Q: What does PBEsol at r2SCAN's lattice give for C_Si–Mg_Si in beta-Si3N4 (charge -2, C1 symmetry, local vibrational mode: the 2nd highest of 3 found about its light atoms) (remark: further local modes may be missing)?
A: The harmonic wavenumber is 1186 cm-1.

Task: estimate the RPBE//rev-vdW-DF2 result for the reaction CHCC(CH)CHC* → CHCCHC* + CHC* on Ru(10-15).
Answer: forward activation barrier from the adsorbed reactant 0.41 eV

Q: What does HSE06 ΔSCF on r2SCAN geometries give for Ge_Si–H_i in c-Si (charge -1, atom: Si with 1 H at 1.64 Å, 3 Si at 2.34 Å and 1 Ge at 2.58 Å, 1.6 Å from the defect) (remark: such values missed their lab check; one k-point can split like atoms by about 0.3 eV; the frozen core may make Si's shifts 10 to 20% too large; it gave Si-H's shift the wrong sign)?
A: The Si 2p binding energy shift with respect to the pristine bulk is -0.47 eV.

Task: estimate the DD-RSH-CAM result for Ti_Ge in alpha-quartz GeO2 (remark: this charge state isn't settled).
Answer: shortest Ti–O bond length, q = +4 1.71 Å, Ti off-site displacement, q = +4 2.13 Å, shortest Ti–O bond length, q = 0 1.78 Å and Ti off-site displacement, q = 0 0.05 Å